Calculated properties

ordered AlSb<sub>0.5</sub>As<sub>0.5</sub> (space group P-4m2, #115), point defect Cl<sub>Sb</sub>, chemically ordered alloy; HSE06 (remark: spin-orbit coupling matters here, and is left out); transition level above valence band (+2/0) 0.60 eV; transition level below conduction band (+2/0) 0.74 eV
c-In<sub>2</sub>O<sub>3</sub>, point defect Re<sub>In</sub>, In site surrounded by 6 O atoms averaging 2.19 Å away, m<sub>tot</sub>(q = +3) = 1 μB, m<sub>tot</sub>(q = +2) = 2 μB; DD-r2SCAN; transition level above valence band (+3/+2) 1.87 eV; transition level below conduction band (+3/+2) 1.65 eV
InP, point defect Cr<sub>In</sub>, global-minimum configuration found for each charge state; HSE06; transition level above valence band (0/-1) 0.78 eV; pressure coefficient of the transition level's height above the valence band (0/-1) 22 meV/GPa; pressure coefficient of the transition level's depth below the conduction band (0/-1) 66 meV/GPa [experiment: InP (F-43m): defect level above the valence band = 0.96 eV (for Cr, acceptor, substitutional, PICTS)]
ordered Ga<sub>0.25</sub>Al<sub>0.75</sub>P (space group P-43m, #215), point defect Sr<sub>Ga</sub>, chemically ordered alloy; HSE06 (remark: not checked against measurements); transition level above valence band (+1/0) 0.12 eV; transition level below conduction band (+1/0) 2.19 eV; transition level above valence band (0/-1) 0.65 eV; transition level below conduction band (0/-1) 1.65 eV
GaN, (Sc<sub>Ga</sub> + N<sub>i</sub>) complex, N↑ − N↓ equivalent to 1 μB at q = 0 and 0 μB at q = -1; r2SCAN (remark: this method missed its lab check); transition level above valence band (0/-1) 1.85 eV; transition level below conduction band (0/-1) 0.52 eV
low quartz (SiO<sub>2</sub>), (C<sub>O</sub> + Ga<sub>Si</sub>) complex, global-minimum configuration found for each charge state; r2SCAN (remark: not checked against measurements); transition level above valence band (0/-1) 3.16 eV; pressure coefficient of the transition level's height above the valence band (0/-1) 120 meV/GPa; pressure coefficient of the transition level's depth below the conduction band (0/-1) -26 meV/GPa
hexagonal La2O3 (space group P-3m1), interstitial O, net spin 0 μB at charge 0 and 1 μB at charge -1, in a metastable form at charge -1; r2SCAN (remark: one charge is never the lowest (negative U); depends on the cell's size; the host itself traps this carrier about as well; this method missed its lab check); transition level above valence band (0/-1) 4.18 eV; transition level below conduction band (0/-1) 0.05 eV
α-Al2O3 (space group R-3c), C on Al's site next to a vacancy of O, net spin 0 μB at charge +1 and 1 μB at charge 0, in a metastable form at charge +1; HISS (remark: it has rearranged away from the named sites; one charge is never the lowest (negative U); this method missed its lab check); transition level above valence band (+1/0) 4.57 eV; transition level below conduction band (+1/0) 4.88 eV
C (space group Fd-3m), Cr on C's site, net spin 2 μB at charge 0 and 1 μB at charge -1; HSE06; transition level above valence band (0/-1) 4.10 eV; transition level below conduction band (0/-1) 1.20 eV
c-BAs, point defect Te<sub>As</sub>; HSE06 + a hydrogenic model with r2SCAN's band mass (remark: this method missed its lab check); transition level above valence band (+1/0) 1.78 eV; transition level below conduction band (+1/0) 0.05 eV
diamond-cubic Ge (space group Fd-3m), As on Ge's site next to a vacancy of Ge, net spin 1 μB at charge -2 and 0 μB at charge -3; HISS (remark: this method missed its lab check); transition level above valence band (-2/-3) 0.80 eV; transition level below conduction band (-2/-3) 0.26 eV
AlN, point defect As<sub>Al</sub>, N↑ − N↓ equivalent to 1 μB at q = -3 and 0 μB at q = -4; HSE06 (remark: one charge is never the lowest (negative U); an unsure charge correction); transition level above valence band (-3/-4) 5.51 eV; transition level below conduction band (-3/-4) 0.08 eV
ordered Ga<sub>0.5</sub>Al<sub>0.5</sub>Sb (space group P-4m2, #115), point defect C<sub>i</sub>, chemically ordered alloy; G₀W₀@r2SCAN + r2SCAN+rVV10 relaxation energies (remark: a charge may not be stable; a lower state may be missing; spin-orbit coupling matters here, and is left out; not converged with the cell's size; not checked against measurements); transition level above valence band (-1/-2) 1.01 eV
wurtzite BeO (space group P63mc), interstitial Pt; DD-RSH-CAM (remark: a lower state may be missing; spin-orbit coupling matters here, and is left out; less sure for a partly filled d or f shell; the host's gap may be too wide; this method missed its lab check); transition level above valence band (+4/+3) 3.12 eV; transition level below conduction band (+4/+3) 8.54 eV; transition level above valence band (+3/+2) 3.67 eV; transition level below conduction band (+3/+2) 7.99 eV; transition level above valence band (+2/+1) 4.00 eV; transition level below conduction band (+2/+1) 7.66 eV
an extra Sn atom in amorphous Si2N2O, mean over cells' lowest sites; HSE06 on r2SCAN geometries (remark: not checked against measurements; a learned potential made the glass; the guest binds to a flaw of the glass in some cells); transition level above valence band (+2/0) 1.80 eV
4H-SiC (space group P63mc), O on C's site next to interstitial H, on the hexagonal site of C, net spin 0 μB at charge +3 and 1 μB at charge +2; HISS (remark: one charge is never the lowest (negative U); the pair isn't bound at some charges; this method missed its lab check); transition level above valence band (+3/+2) 1.74 eV; transition level below conduction band (+3/+2) 1.94 eV
monoclinic As2Se3 (space group P21/c), Rh on As's site, on the 4e site with 3 Se neighbours at a mean 2.42 Å; HSE06 (remark: less sure for a partly filled d or f shell); transition level above valence band (0/-1) 1.49 eV; transition level below conduction band (0/-1) 0.55 eV
monoclinic Ga<sub>2</sub>O<sub>3</sub>, (Ti<sub>Ga</sub> + V<sub>Ga</sub>) complex, global-minimum configuration found for each charge state; HSE06 (remark: its two charges lie on unlike sites or axes; not checked against measurements); transition level above valence band (0/-2) 1.69 eV; pressure coefficient of the transition level's height above the valence band (0/-2) 19 meV/GPa; pressure coefficient of the transition level's depth below the conduction band (0/-2) 27 meV/GPa
tetragonal SrTiO<sub>3</sub>, vanadium incorporated on the titanium sublattice, N↑ − N↓ equivalent to 0 μB at q = +1 and 1 μB at q = 0; HSE06 (remark: depends on the cell's size; may include a distortion of the host itself); transition level above valence band (+1/0) 1.94 eV; transition level below conduction band (+1/0) 1.41 eV
OH on Se's site in free-standing monolayer SnSe (puckered); r2SCAN+rVV10 (remark: such values missed their lab check); transition level above valence band (+1/-1) 0.87 eV; transition level below conduction band (+1/-1) 0.52 eV; transition level relative to the vacuum level (+1/-1) -3.78 eV
ordered Hf<sub>0.5</sub>Zr<sub>0.5</sub>O<sub>2</sub> (space group Pc, #7), point defect Ti<sub>Hf</sub>, N↑ − N↓ equivalent to 1 μB at q = +1 and 0 μB at q = 0; HISS (remark: the same atoms are lower as another defect; the host itself traps this carrier about as well; this method missed its lab check); transition level above valence band (+1/0) 1.02 eV; transition level below conduction band (+1/0) 5.48 eV
cubic Sc<sub>2</sub>O<sub>3</sub> (space group Ia-3, #206), point defect Si<sub>i</sub>; r2SCAN with HSE06 band edges (remark: a lower state may be missing; a charge may not be stable; the host's gap may be too narrow); transition level above valence band (+1/0) 4.50 eV; transition level below conduction band (+1/0) 1.19 eV
Si, (In<sub>Si</sub> + Zn<sub>Si</sub>) complex, global-minimum configuration found for each charge state; r2SCAN; transition level above valence band (0/-1) 0.14 eV; pressure coefficient of the transition level's height above the valence band (0/-1) 0 meV/GPa; pressure coefficient of the transition level's depth below the conduction band (0/-1) -17 meV/GPa
BN (space group F-43m, #216), point defect Br<sub>N</sub>; DD-RSH-CAM (remark: a charge may not be stable); transition level above valence band (0/-1) 6.17 eV; transition level below conduction band (0/-1) 0.37 eV; transition level above valence band (-1/-2) 6.24 eV; transition level below conduction band (-1/-2) 0.30 eV
Al8SbAs7 (space group F-43m), Ta on Al's site, an ordered alloy, on the 16e site with 4 As neighbours at a mean 2.48 Å; G₀W₀@r2SCAN + r2SCAN relaxation energies (remark: spin-orbit coupling matters here, and is left out; less sure for a partly filled d or f shell; not converged with the cell's size; not checked against measurements); transition level above valence band (+2/+1) 0.47 eV
ordered Ga<sub>0.125</sub>Al<sub>0.875</sub>N (space group Cm, #8), point defect Li<sub>i</sub>, chemically ordered alloy; HSE06 + a hydrogenic model with r2SCAN's band mass (remark: a lower state may be missing; the host's gap may be too narrow; this method missed its lab check); transition level above valence band (+1/0) 5.17 eV; transition level below conduction band (+1/0) 0.06 eV
Y dissolved interstitially in a-SiCN:H with 21% H, averaged over the lowest-energy site in each cell; DD-PBE0 on r2SCAN geometries (remark: not checked against measurements; the glass is a bond-switching model; the guest binds to a flaw of the glass in some cells); transition level above valence band (+3/+1) 1.48 eV; transition level above valence band (+1/0) 3.11 eV
ordered Ga<sub>0.875</sub>Al<sub>0.125</sub>As (space group F-43m, #216), point defect W<sub>i</sub>, chemically ordered alloy; DD-RSH-CAM (remark: a lower state may be missing; spin-orbit coupling matters here, and is left out; less sure for a partly filled d or f shell; a charge may not be stable; this method missed its lab check); transition level above valence band (+3/+2) 0.04 eV; transition level below conduction band (+3/+2) 1.67 eV
monoclinic HfO2 (space group P21/c), Ti on Hf's site next to a vacancy of O, on the O site with 3 Hf neighbours at a mean 2.08 Å, net spin 1 μB at charge +1 and 2 μB at charge 0; DD-r2SCAN; transition level above valence band (+1/0) 4.59 eV; transition level below conduction band (+1/0) 1.99 eV
rhombohedral LaAlO3 (space group R-3c), Si on O's site; DD-RSH-CAM (remark: not converged with the cell's size; r2SCAN misplaces the host's 4f levels; the host's gap may be too wide); transition level above valence band (0/-2) 4.89 eV; transition level below conduction band (0/-2) 1.53 eV
InAl3As4 (space group P-43m), Nb on In's site, an ordered alloy; HSE06 (remark: less sure for a partly filled d or f shell); transition level above valence band (+1/0) 0.61 eV; transition level below conduction band (+1/0) 1.54 eV
GaP, point defect Au<sub>i</sub>; HSE06 (remark: a lower state may be missing; spin-orbit coupling matters here, and is left out; less sure for a partly filled d or f shell; this method missed its lab check); transition level above valence band (+1/-1) 1.55 eV; transition level below conduction band (+1/-1) 0.71 eV